triclinic Hg13Bi2Se9Te6 (space group P1, #1), close dopant pair | r²SCAN | closest separation of the Bi atom pair: 3.105 Å
trigonal La6Ag6BiSb5 (space group P321, #150), intermediate pair configuration | r²SCAN | closest separation of the Bi atom pair: 6.725 Å
monoclinic Pt14BiSi20 (space group Pm, #6), intermediate pair configuration | r²SCAN | closest separation of the Bi atom pair: 3.954 Å
monoclinic Ga8Al4As2BiSb9 (space group Cm, #8), dopants far apart | r²SCAN | closest separation of the Bi atom pair: 7.559 Å